IrN2 [P21/c], -1.5% biaxial strain in the (100) plane / DFT-HSE06 / cell parameter a 4.835 Å / unit-cell parameter b 4.812 Å / unit cell dimension c 4.785 Å / mass per unit volume 13.78 g/cm³ / average distance from each atom to its closest neighbor 1.605 Å / shortest Ir–X distance (X in the first shell) 2.007 Å
BeNaP [P63/mmc] / DFT-r2SCAN / cell parameter a 3.677 Å / unit cell dimension c 8.714 Å / mass per unit volume 2.050 g/cm³ / average distance from each atom to its closest neighbor 2.429 Å
GeSn [C2/m], -3.6% (010) biaxial strain / DFT-r2SCAN / cell parameter a 5.991 Å / unit-cell parameter b 5.670 Å / unit cell dimension c 5.954 Å / mass per unit volume 7.299 g/cm³ / average distance from each atom to its closest neighbor 2.686 Å / shortest Ge–X distance (X in the first shell) 2.540 Å
CsGeIO6 [P312] / DFT-r2SCAN (remark: doubtful: two programs disagree under PBEsol) / cell parameter a 5.042 Å / average distance from each atom to its closest neighbor 2.022 Å